Computed values

| Formula | Space group | Theory | Remark | Bulk modulus [GPa] | lab value |
|---|---|---|---|---|---|
| scandium titanium oxide (Sc₃TiO) | Pm3̄m | SevenNet-l3i5 (machine-learned potential) | not the ground state | 95 | - |
| SiN | Pnnm | r²SCAN | - | 169 | - |
| intermetallic MgHfZnCd | I4/mmm | PET-OMAD-S (machine-learned potential) | - | 82 | - |
| Zr10MnW | P-1 | PET-OMat-S (machine-learned potential) | - | 91 | - |
| pyrite-type SiP₂ | Pa3̄ | SevenNet-0 (machine-learned potential) | - | 89 | SiP2 (phase not stated): bulk modulus = 128.4 GPa (298 K) |
| intermetallic TaV₃Cu₂ | P1̄ | PET-OMAD-S (machine-learned potential) | - | 169 | - |
| CoNiPt6 | I4/mmm | MACE-MPA-0 (machine-learned potential) | - | 253 | - |
| AgSbTe | Pnma | GGA-PBEsol | - | 42 | - |
| intermetallic SrAg₃Al₂ | P6/mmm | HSE | - | 66 | - |
| calcium nitride (Ca₃N₂) | P6₃/mmc | PET-OMAD-S (machine-learned potential) | - | 70 | - |
| platinum silver silicide (Pt₅AgSi) | P4/mmm | HSE | - | 215 | - |
| intermetallic Ag₈Ga | I4/mmm | PET-OMat-S (machine-learned potential) | - | 84 | - |